| Formula | Symmetry | Method | Remark | Energy of mixing ΔE_mix (reference states: GaAlSbBi and GaAlSbAs, both in space group R3m) [meV atom⁻¹] |
|---|---|---|---|---|
| Ga3Al3Sb3Bi2As | Cm | DFT-LDA | doubtful: it includes the strain energy of another functional's geometry | -2.679 |